{"formula": "amorphous InGaZnO4 (cooled at 270 K/ps)", "case": "O atom (bonded to 1 In, 1 Ga and 1 Zn; 3.51 Å from the defect) at interstitial H (charge +1; as a hydroxyl; nearest metals In at 2.6 Å, In at 2.7 Å, In at 2.8 Å, Ga at 2.8 Å and Zn at 2.9 Å)", "xc": "r2SCAN", "remark": "not checked against measurements; a learned potential made the glass; includes a lasting rearrangement of the glass; without the cell's charged background, about 0.2 eV higher per unit of positive charge; with the core hole its sign may differ", "initial-state contribution to the O 1s binding energy shift from the average over O atoms in the defect-free film [eV]": -0.39, "initial-state O 1s core-level binding energy shift relative to the same atom in the defect-free structure [eV]": 0.28}